## Cu3AsS4 (space group P-43m, no. 215), +1% biaxial strain in the (111) plane
HSE06 results
near-Fermi-level density of states (DOS, window half-width ≈ 0.2 eV): 0.106 states/eV per atom

## FeCo2Pt4Ni (space group P2/m, no. 10), +0.5% biaxial strain in the (100) plane
PBEsol results
magnetic moment: 1.08 μB/atom